monoclinic La$_2$Ru$_2$Zn in C2/c, no. 15
functional: r2SCAN meta-GGA
per-atom electron population of the occupied La(5d) states: 2.3
La 5d-band center vs. E$_F$ (occupied states): -2.18 eV
per-atom electron population of the occupied La(4f) states: 0.3
La 4f-band center vs. E$_F$ (occupied states): -1.56 eV
per-atom electron population of the occupied Ru(4d) states: 7.5
Ru 4d-band center vs. E$_F$ (occupied states): -1.89 eV

Ca6Zn5Si in Cmmm
functional: r2SCAN meta-GGA
interband contribution to ε$_2$ at 0.5 eV: 83
interband contribution to ε$_2$ at 0.75 eV: 33
interband contribution to ε$_2$ at 1 eV: 23
interband contribution to ε$_2$ at 1.25 eV: 16
interband contribution to ε$_2$ at 1.5 eV: 11
interband contribution to ε$_2$ at 2 eV: 9.6

rhombohedral Pd$_6$Cu$_3$Ag$_2$ in R-3m, no. 166
functional: r2SCAN meta-GGA
interband contribution to ε$_2$ at 3 eV: 9.7
interband contribution to ε$_2$ at 5 eV: 5.3

rhombohedral PaNI in R-3m, no. 166
functional: r2SCAN+rVV10
hole effective mass m$_h$* in the (001) plane: 6.8 mₑ